compound & symmetry & case & theory & remark & formation energy [eV] \\
\hline
HfPtAl & P31m & neutral platinum vacancy (V$_\text{Pt}$) (next to 6 Al and 3 Hf), 27-atom cell, from the pure elements & DFT-PBEsol & - & 3.37 \\
Mg$_{2}$Zn$_{4}$S$_{3}$Se$_{3}$ & Pm & neutral zinc self-interstitial (Zn$_\text{i}$), 24-atom cell, from the pure elements & AM05 & doubtful: it includes the strain energy of another functional's geometry & 2.60 \\
WMoS3Te & R3m & neutral S-on-Mo antisite, 24-atom cell, from the pure elements & r2SCAN+rVV10 & - & 4.50 \\
Ba7Sb4O & C2/m & neutral Sb vacancy (8-fold site), 36-atom cell, from the pure elements & PET-OMat-S (machine-learned potential) & - & 3.20 \\